Calculated properties

(101)-oriented tetragonal Ag₂ZnSnS₄ surface [I-4] / DFT (r2SCAN) / γ_surf: 0.40 J m⁻²
(112)-oriented tetragonal Ta₄NiAl surface [P4/nbm], spin-unpolarized / DFT (r2SCAN) / γ_surf: 2.74 J m⁻²
CeB12 [Fm-3m], (110) surface / DFT (r2SCAN) / γ_surf: 2.83 J m⁻²
(112)-oriented monoclinic Pt₃Si₄ surface [C2/m] / DFT (r2SCAN) (remark: perhaps lowered by a distortion) / γ_surf: 1.07 J m⁻²
(101)-oriented monoclinic ScIn(PO₄)₂ surface [C2/m] / DFT (r2SCAN) / γ_surf: 0.81 J m⁻²
As5Se8 [F-43m], (331) surface / r²SCAN+rVV10 / γ_surf: 0.23 J m⁻²
(210)-oriented monoclinic FeCoSi₂ surface [P2₁] / DFT (r2SCAN) / γ_surf: 2.22 J m⁻²
PrPt2In6Sn [I4/mmm], (116) surface / RPBE / γ_surf: 0.57 J m⁻²
(110)-oriented tetragonal Sc₂Ir₅GaB₂ surface [P4/mbm] / DFT (r2SCAN) / γ_surf: 2.26 J m⁻²
(0001)-oriented rhombohedral HfTa₂C₂ surface [R-3m] / DFT (r2SCAN) / γ_surf: 3.12 J m⁻²
(100)-oriented triclinic MgSb₄O₈ surface [P1] / DFT (r2SCAN) / γ_surf: 0.33 J m⁻²
(110)-oriented tetragonal PaC₂ surface [I4/mmm] / DFT (r2SCAN) / γ_surf: 1.25 J m⁻²